First-principles data

Interstitial C next to interstitial N in 4H-SiC (P63mc) (4H polytype, charge 0, spin 1/2, about C1 symmetry, nucleus: C with 4 Si at 1.82 to 1.91 Å, 2.83 Å from the atom with the most spin) was studied in DD-PBE0 on HSE06 geometries (remark: this charge is never the stable one), where its ¹³C Fermi contact term a equals 33.8 MHz, its dipolar part of the ¹³C hyperfine interaction, (A∥ − A_iso)/2 equals 3.71 MHz and its net spin within the atom's Voronoi cell equals 0.036 electrons.